Relaxed structures from a DFT study of the reaction O-H* + MgCp2 → O-Mg(C5H5)* + CpH (first ligand exchange) on hydroxylated bixbyite In2O3(111), with 3.4 bridging OH per nm²

They can include metastable forms and reference structures, such as a clean host or a free molecule. Learned potentials proposed many of the starting structures, and made any amorphous part.

A slab (C5H16In48MgO78), relaxed in r2SCAN+rVV10 with the first 49 atoms held:
148
Lattice="14.3236 0 0 -7.1618 12.4046 0 0 0 27.5" pbc="T T F"
H 4.276 0.312 6.001
H 11.913 3.546 6
H 5.291 8.563 6
H 0.086 6.326 6.257
H -1.729 9.163 6.256
H 1.632 9.319 6.257
O 4.125 0.157 6.938
O 12.12 3.493 6.937
O 5.232 8.755 6.94
O -0.043 6.332 7.211
O 1.694 9.202 7.21
O -1.659 9.272 7.21
O 3.449 5.996 7.621
O -3.697 6.417 7.621
O 0.241 12.394 7.621
O 8.838 3.029 7.812
O 5.363 3.233 7.812
O 7.277 6.14 7.812
O 10.528 0.131 7.859
O 2.008 3.218 7.858
O 8.942 9.053 7.859
In -1.904 5.331 8.169
In 3.492 8.091 8.17
In -1.595 11.385 8.169
In 3.666 1.933 8.328
In 7.031 1.986 8.265
In 10.812 2.209 8.328
In 9.084 5.096 8.264
In 5.364 5.319 8.264
In 7 8.26 8.328
In -0.003 8.269 8.389
In 1.7 5.216 8.525
In -3.497 8.32 8.525
In 1.79 11.269 8.525
In 0.347 2.245 8.673
In -5.394 10.978 8.673
In 5.04 11.583 8.672
O 1.87 0.644 8.817
O 12.826 1.298 8.816
O 6.782 10.46 8.818
O -0.257 4.351 9.133
O 3.517 10.007 9.134
O -3.268 10.448 9.133
O 5.279 0.783 9.196
O 11.002 4.181 9.196
O 5.197 7.437 9.195
O -1.653 7.294 9.305
O 1.667 7.327 9.305
O -0.021 10.185 9.306
O 7.318 2.231 10.342
O 5.429 4.942 10.338
O 8.722 5.169 10.342
O 3.458 2.356 10.537
O 7.468 8.189 10.51
O 10.544 1.825 10.554
O 1.946 4.917 10.703
O -3.898 8.268 10.692
O 1.928 11.659 10.687
O 0.297 2.039 10.843
O -5.546 11.142 10.826
O 5.272 11.646 10.827
In 6.905 10.181 11.121
In 2.031 0.87 11.198
In 5.366 1.319 11.187
In 12.551 1.338 11.169
In 10.499 4.016 11.212
In 5.578 7.047 11.201
In 0.002 4.156 11.319
In -3.584 10.334 11.31
In 3.555 10.319 11.257
In 7.157 4.104 11.375
In 8.765 1.175 11.54
In 3.799 4.236 11.494
In 1.794 6.966 11.481
In 8.918 6.964 11.457
In -2.051 7.382 11.464
In 0.25 10.479 11.45
O -0.264 6.271 11.81
O 1.844 9.046 11.81
O -1.615 9.53 11.782
O -1.925 3.384 11.945
O 5.207 9.025 11.869
O -3.285 12.395 11.967
O 6.834 0.07 12.071
O 10.855 5.903 12.122
O 3.768 6.477 12.192
O 5.573 3.052 12.394
O 8.89 3.238 12.407
O 7.004 6 12.372
O 7.266 10.461 13.232
O 1.569 0.938 13.344
O 12.66 0.943 13.296
O 3.587 10.685 13.307
O 0.267 3.963 13.493
O 3.291 4.123 13.495
O 9.049 7.437 13.462
O -3.899 10.177 13.473
O 9.032 0.717 13.669
O -1.852 7.608 13.81
O 0.291 10.298 13.837
O 1.516 7.093 13.897
In -0.304 6.047 13.993
In 2.103 9.268 14.041
In 5.435 9.461 13.961
In -1.815 9.673 13.965
In -1.693 3.034 14.113
In -3.785 12.333 14.122
In 7.063 0.089 14.187
In 10.667 6.31 14.328
In 7.065 12.31 14.306
In 10.926 0.078 14.446
In 3.476 6.148 14.383
In 7.288 6.264 14.445
In 8.752 9.258 14.446
In 1.855 2.93 14.472
In 8.947 2.902 14.495
In 5.154 3.223 14.462
O -1.986 5.041 14.778
O -1.903 11.612 14.799
O 6.97 2.142 14.887
O 8.95 5.003 14.885
O 5.426 5.291 14.905
O 3.825 8.366 14.942
O 3.63 1.848 15.026
O 10.881 2.197 15.013
O 6.908 8.271 14.965
O 5.388 11.244 15.312
O -0.02 1.93 15.413
O -5.522 11.355 15.415
O 2.145 4.821 15.697
O -4.095 8.103 15.682
O 2.604 10.927 15.788
H -0.183 1.953 16.363
H -5.489 11.434 16.375
Mg 4.215 9.949 16.525
H 1.984 11.155 16.488
H -4.175 7.998 16.634
H 2.196 4.847 16.657
H 6.346 8.295 17.854
H 3.861 7.31 18.029
C 5.47 8.845 18.164
C 4.154 8.327 18.25
C 5.423 10.21 18.538
H 6.264 10.888 18.575
C 3.297 9.371 18.668
H 2.233 9.289 18.843
C 4.081 10.538 18.845
H 3.724 11.503 19.177

A slab (C5H16In48MgO78), relaxed in r2SCAN+rVV10 with the first 49 atoms held:
148
Lattice="14.3236 0 0 -7.1618 12.4046 0 0 0 27.5" pbc="T T F"
H 4.276 0.312 6.001
H 11.913 3.546 6
H 5.291 8.563 6
H 0.086 6.326 6.257
H -1.729 9.163 6.256
H 1.632 9.319 6.257
O 4.125 0.157 6.938
O 12.12 3.493 6.937
O 5.232 8.755 6.94
O -0.043 6.332 7.211
O 1.694 9.202 7.21
O -1.659 9.272 7.21
O 3.449 5.996 7.622
O -3.696 6.416 7.621
O 0.241 12.394 7.621
O 8.838 3.029 7.812
O 5.363 3.233 7.812
O 7.277 6.14 7.812
O 10.528 0.13 7.859
O 2.008 3.218 7.858
O 8.942 9.052 7.859
In -1.904 5.331 8.169
In 3.492 8.091 8.17
In -1.595 11.385 8.169
In 3.666 1.933 8.328
In 7.031 1.986 8.265
In 10.812 2.209 8.328
In 9.084 5.096 8.264
In 5.364 5.319 8.264
In 7 8.26 8.328
In -0.003 8.269 8.389
In 1.7 5.216 8.525
In -3.497 8.32 8.525
In 1.79 11.269 8.525
In 0.347 2.245 8.673
In -5.394 10.978 8.673
In 5.04 11.583 8.672
O 1.87 0.644 8.817
O 12.826 1.298 8.816
O 6.782 10.46 8.818
O -0.257 4.351 9.133
O 3.517 10.007 9.134
O -3.268 10.448 9.133
O 5.279 0.783 9.196
O 11.002 4.181 9.196
O 5.198 7.437 9.195
O -1.653 7.294 9.305
O 1.667 7.327 9.305
O -0.021 10.185 9.306
O 7.324 2.226 10.34
O 5.447 4.94 10.329
O 8.722 5.185 10.339
O 10.541 1.832 10.55
O 3.472 2.352 10.526
O 7.453 8.202 10.519
O 1.942 4.891 10.685
O -3.901 8.275 10.693
O 1.953 11.653 10.706
O 0.3 2.032 10.838
O -5.549 11.14 10.831
O 5.263 11.647 10.841
In 12.55 1.353 11.149
In 2.047 0.869 11.174
In 5.384 1.311 11.187
In 10.495 4.032 11.209
In 5.566 7.078 11.213
In 6.895 10.177 11.162
In 0.002 4.149 11.305
In -3.579 10.335 11.313
In 3.577 10.333 11.312
In 7.158 4.117 11.367
In 0.266 10.48 11.438
In 8.77 1.182 11.536
In 3.812 4.231 11.466
In 1.782 6.932 11.454
In 8.905 6.977 11.464
In -2.061 7.387 11.46
O -0.289 6.26 11.773
O 1.858 9.033 11.776
O -1.592 9.538 11.787
O -1.926 3.404 11.92
O 5.194 9.045 11.957
O -3.268 12.393 11.957
O 6.851 0.053 12.083
O 10.837 5.916 12.132
O 3.759 6.436 12.129
O 5.594 3.04 12.388
O 8.884 3.255 12.395
O 6.995 6.016 12.374
O 1.618 0.968 13.312
O 12.682 0.979 13.266
O 7.263 10.449 13.257
O 0.272 3.964 13.476
O 3.309 4.089 13.466
O 9.029 7.464 13.466
O -3.875 10.18 13.472
O 3.548 10.677 13.454
O 9.052 0.736 13.653
O 1.489 7.004 13.805
O -1.86 7.619 13.791
In 2.105 9.106 13.946
O 0.361 10.264 13.907
In -0.338 6.041 13.958
In -1.787 9.676 13.967
In -1.674 3.075 14.086
In 5.385 9.477 14.134
In -3.746 12.335 14.116
In 7.11 0.079 14.199
In 7.14 12.354 14.229
In 3.493 6.085 14.332
In 10.653 6.334 14.331
In 10.963 0.18 14.419
In 7.274 6.294 14.449
In 1.871 2.933 14.468
In 8.944 2.95 14.48
In 5.181 3.198 14.455
In 8.753 9.284 14.453
O -1.993 5.068 14.779
O 3.789 8.176 14.774
O -1.86 11.612 14.787
O 7 2.133 14.899
O 8.941 5.039 14.89
O 5.452 5.254 14.893
O 3.652 1.842 15.031
O 10.893 2.304 14.951
O 6.918 8.292 15.037
O 5.552 11.384 15.277
O 0.014 1.953 15.393
O -5.458 11.387 15.392
O 2.163 4.801 15.685
O -4.083 8.125 15.682
H -0.121 1.94 16.347
H -5.457 11.488 16.351
O 3.17 11.954 16.407
H 2.29 4.795 16.638
H -4.176 8.007 16.632
H 9.737 0.137 16.876
Mg 4.916 11.41 17.095
H 7.404 9.813 17.859
H 0.498 0.09 18.121
C 6.704 10.486 18.333
C 6.821 11.892 18.446
C 5.474 10.102 18.924
H 5.105 9.091 19.012
C 5.665 12.381 19.109
H 12.63 1.006 19.37
C 4.836 11.273 19.41
H 3.89 11.313 19.93

A slab (C5H16In48MgO78), relaxed in r2SCAN+rVV10 with the first 49 atoms held:
148
Lattice="14.3236 0 0 -7.1618 12.4046 0 0 0 27.5" pbc="T T F"
H 4.276 0.312 6.001
H 11.913 3.546 6
H 5.291 8.563 6
H 0.086 6.326 6.257
H -1.729 9.163 6.256
H 1.632 9.319 6.257
O 4.125 0.157 6.938
O 12.12 3.493 6.937
O 5.232 8.755 6.94
O -0.043 6.332 7.211
O 1.694 9.202 7.21
O -1.659 9.272 7.21
O 3.449 5.996 7.621
O -3.697 6.417 7.621
O 0.241 12.394 7.621
O 8.838 3.029 7.812
O 5.363 3.233 7.812
O 7.277 6.14 7.812
O 10.528 0.131 7.859
O 2.008 3.218 7.858
O 8.942 9.053 7.859
In -1.904 5.331 8.169
In 3.492 8.091 8.17
In -1.595 11.385 8.169
In 3.666 1.933 8.328
In 7.031 1.986 8.265
In 10.812 2.209 8.328
In 9.084 5.096 8.264
In 5.364 5.319 8.264
In 7 8.26 8.328
In -0.003 8.269 8.389
In 1.7 5.216 8.525
In -3.497 8.32 8.525
In 1.79 11.269 8.525
In 0.347 2.245 8.673
In -5.394 10.978 8.673
In 5.04 11.583 8.672
O 1.87 0.644 8.817
O 12.826 1.298 8.816
O 6.782 10.46 8.818
O -0.257 4.351 9.133
O 3.517 10.007 9.134
O -3.268 10.448 9.133
O 5.279 0.783 9.196
O 11.002 4.181 9.196
O 5.197 7.437 9.195
O -1.653 7.294 9.305
O 1.667 7.327 9.305
O -0.021 10.185 9.306
O 7.324 2.226 10.34
O 5.446 4.94 10.329
O 8.723 5.185 10.339
O 10.543 1.831 10.55
O 3.47 2.35 10.527
O 7.453 8.203 10.52
O 1.942 4.891 10.686
O -3.9 8.275 10.693
O 1.952 11.653 10.705
O 0.3 2.032 10.838
O -5.55 11.14 10.833
O 5.264 11.647 10.842
In 2.044 0.869 11.178
In 5.383 1.31 11.187
In 12.551 1.352 11.152
In 10.496 4.032 11.209
In 5.567 7.077 11.212
In 6.896 10.178 11.165
In 0.002 4.15 11.305
In -3.58 10.335 11.313
In 3.577 10.333 11.311
In 7.158 4.116 11.366
In 0.265 10.48 11.438
In 8.77 1.182 11.534
In 3.811 4.23 11.466
In 1.783 6.933 11.455
In 8.906 6.976 11.462
In -2.06 7.387 11.46
O -0.288 6.261 11.774
O 1.858 9.034 11.777
O -1.593 9.538 11.787
O -1.925 3.402 11.922
O 5.196 9.044 11.955
O -3.271 12.392 11.957
O 6.849 0.052 12.082
O 10.84 5.915 12.13
O 3.76 6.437 12.132
O 5.593 3.04 12.388
O 8.884 3.257 12.394
O 6.996 6.014 12.37
O 1.61 0.964 13.318
O 12.683 0.977 13.272
O 7.257 10.451 13.265
O 0.272 3.965 13.476
O 3.308 4.09 13.466
O 9.033 7.462 13.463
O -3.877 10.179 13.474
O 3.553 10.678 13.45
O 9.052 0.741 13.647
O 1.49 7.007 13.808
O -1.86 7.62 13.793
In 2.106 9.111 13.949
O 0.361 10.266 13.903
In -0.336 6.042 13.959
In -1.787 9.677 13.967
In -1.674 3.074 14.086
In 5.388 9.474 14.129
In -3.749 12.334 14.115
In 7.113 0.078 14.198
In 7.13 12.351 14.248
In 3.493 6.086 14.334
In 10.654 6.333 14.33
In 10.961 0.182 14.423
In 7.277 6.285 14.445
In 1.871 2.932 14.464
In 8.945 2.947 14.479
In 5.181 3.197 14.455
In 8.753 9.279 14.455
O -1.992 5.068 14.779
O 3.79 8.18 14.78
O -1.861 11.613 14.785
O 7 2.131 14.899
O 8.944 5.036 14.89
O 5.452 5.253 14.893
O 3.651 1.841 15.029
O 10.893 2.302 14.955
O 6.919 8.282 15.027
O 5.533 11.382 15.303
O 0.015 1.957 15.397
O -5.461 11.388 15.397
O 2.163 4.801 15.685
O -4.087 8.122 15.685
O 3.077 11.885 16.348
H -0.119 1.974 16.351
H -5.436 11.493 16.354
H 2.294 4.794 16.637
H -4.198 7.997 16.631
H 9.644 0.045 16.844
Mg 4.731 11.121 17.051
H 6.224 8.55 17.528
C 5.823 9.359 18.124
H 7.54 10.772 18.264
H 3.736 8.695 18.535
C 6.506 10.545 18.485
C 4.505 9.446 18.64
C 5.612 11.37 19.215
C 4.376 10.683 19.319
H 5.846 12.326 19.662
H 3.496 11.037 19.836
